DFT results

We ran r2SCAN+SOC on Hf8C2N3 (space group C2/m, no. 12) and found that its DOS within ~0.4 eV of EF is 0.404 states/eV per atom.